Simulation summary

HfZr₂CN₂ [Immm], (010) facet, t_film = 6.9 Å by PET-MAD-S 1.6 (machine-learned potential) → surface energy 1.68 J m-2
In₅AlN₆ [P3m1], As atom occupying a N lattice site (site 1 of 6), 1 out of 18 by GGA-PBEsol (remark: doubtful: it includes the strain energy of another functional's geometry) → substitution energy E_sub 1.45 eV
Nb2Mo3 [C2/m], (110) surface, 12.7 Å film by optB88-vdW → DOS near E_F (about ±0.2 eV) 0.815 states/eV per atom
Mg4CdO5 [Immm], (010) surface, 8.6 Å film by LDA → surface energy 0.94 J m-2
BVS₄ [I4̄] by r²SCAN (remark: doubtful: it includes the strain energy of another functional's geometry) → formation enthalpy -0.53 eV/atom
GeBi2Sb2Te7 [P3m1], neutral Sb-on-Bi antisite (site 1 of 2), 36-atom cell by HSE06@PBE → calculated maximum gap around the Fermi energy 0.434 eV, calculated gap between the highest occupied and lowest unoccupied levels 0.434 eV
MoReS₄, 2D form, biaxially strained in-plane by +1.6% by r²SCAN → DOS near E_F (about ±0.4 eV) 0.424 states/eV per atom
InAl₂P₃ [Imm2], (010) facet, t_film = 5.9 Å by GGA-PBE → ionization energy 5.55 eV